Compound; Symmetry; Case; Functional; Cleavage energy [J/m2]
In2SeS; P3m1, #156; 2D sheet, 2-layer slab; PET-MAD-S 1.6+D3(BJ) (machine-learned potential); 0.31
orthorhombic GeS; Pnma; sheet, 2 layers; rev-vdW-DF2; 0.51